| crystal | system | theory | remark | log10(k_des/s⁻¹) of the gaseous product at 250 °C | lg of the reactive collision probability at the surface at 250 °C |
|---|---|---|---|---|---|
| amorphous SiO2 with 4.1 OH/nm² | reaction O-H* + HfCl4 → O-HfCl3* + HCl at a full inhibitor layer of 1,2,4-triazole (bound by triazole + OH* → C2H2N3* + H2O; 3.4 per nm²), less one molecule per cell,, surface cell area 1.45 nm², p = 10 Pa | transition-state theory on r2SCAN+rVV10 | not checked against measurements; one patch of a glass that a learned potential made; the slab has a lower form; with estimated vibrations | 12.1 | 0.0 |